{"formula": "tetragonal hafnium zirconate", "sg": "P-4m2, no. 115", "xc": "SevenNet-l3i5 (machine-learned potential)", "atomic volume [Å³ per atom]": 11.5}
{"formula": "tetragonal CaPbTi2O6 (calcium lead titanium oxide)", "sg": "P4/mmm, no. 123", "xc": "DFT-PBEsol", "atomic volume [Å³ per atom]": 11.7}